First-principles data

Ag3HgNb6 in Amm2, No. 38 / optB88-vdW (remark: doubtful: it includes the strain energy of another functional's geometry) / energy relative to the composition-weighted average of Nb3Ag2 and Nb3Hg2 in their I4/mmm forms: -15.29 meV per atom